Computed values

Crystal	System	Functional	Remark	Binding energy, positive = bound, referenced to 2 separate F interstitial atoms 5.2 Å into the amorphous La$_2$O$_3$, at E$_F$ = E$_V$(a-La$_2$O$_3$) [eV]	Binding energy relative to 2 separated F interstitials 5.2 Å deep in amorphous La$_2$O$_3$ (positive for binding), with the Fermi level at the a-La$_2$O$_3$ midgap [eV]
O-deficient site (V_O) with 2 F added, close to the a-La$_2$O$_3$/a-SiO$_2$ interface	1.8 Å into the amorphous La2O3 from interface 1	hybrid DFT (HSE06)	one site in one model; the defect moves or rebonds away from this site; a lower structure may be missing; includes a wider rearrangement of the stack; not checked against measurements	3.43	0.10